According to r2SCAN+rVV10, CuC2NH2Br(01-1) surface (P-1, triclinic) (top layer H, then Br) has an outward displacement of the outermost H atoms relative to the slab centre of 0.03 angstrom.
At the PBE0 level, the N–N complex (N_O–N_O) in hexagonal lanthana (P-3m1, trigonal) (remark: N_O–N_O(+4) may not be converged; a level of N_O–N_O may be missing) shows a transition level ε(+3/+4) measured from the VBM of 2.14 eV.